{"formula": "cubic C", "sg": "Fd-3m, no. 227", "case": "substitutional Ru, charge +1, spin 1/2, about D2d symmetry, nucleus: Ru with 12 C at 1.82 to 2.58 Å, part of the defect and with the most spin", "xc": "r2SCAN on HSE06 geometries", "remark": "transition-metal guests' couplings missed their lab check; not a gapped ground state in this method; the orbital term is left out, and may be large", "¹⁰¹Ru isotropic hyperfine constant [MHz]": 12.0, "¹⁰¹Ru anisotropic hyperfine constant b (A∥ = a + 2b) [MHz]": -17.5}